First-principles data

Formula, Symmetry, Functional, Magnetic moment [μB/atom]
WMoCo, P3m1, rSCAN, 0.5